First-principles data

- Ir5V in P4/mmm, No. 123, lattice parameters set to VPt5 values: r²SCAN lowest optical phonon frequency at Γ (imaginary shown as negative) 61.07 cm-1
- F in Fmmm, at 1 GPa: rVV10 lowest optical phonon frequency at Γ (imaginary shown as negative) -54.74 cm-1
- InKO2 in R-3m, No. 166, lattice parameters set to KLuO2 values: B3LYP lowest optical phonon frequency at Γ (imaginary shown as negative) 95.73 cm-1
- chalcopyrite AuInTe2: PBEsol+SOC lowest optical phonon frequency at Γ (imaginary shown as negative) 24.71 cm-1
- BiCo4In4Sb3 in P-43m, No. 215, uniaxially strained by +2% along [110]: GGA-PBEsol lowest optical phonon frequency at Γ (imaginary shown as negative) 55.97 cm-1
- PdTi2V in P4_2/mmc, No. 131: GGA-PBEsol lowest optical phonon frequency at Γ (imaginary shown as negative) 138.8 cm-1
- CdZn4SSe4 in R3m: PET-OMat-S (machine-learned potential) lowest optical phonon frequency at Γ (imaginary shown as negative) 31.46 cm-1, Tr(κL)/3 at 300 K 5.385 W/(m·K), in-plane (⊥ c) lattice thermal conductivity at 300 K 6.052 W/(m·K), c-axis component of the lattice thermal conductivity tensor at 300 K 4.050 W/(m·K), average lattice thermal conductivity of the isotopically pure crystal at 300 K 5.534 W/(m·K)
- chalcopyrite magnesium silicon phosphide, [100]–[001] shear strain: +2.25%: GGA-PBEsol lowest optical phonon frequency at Γ (imaginary shown as negative) 114.7 cm-1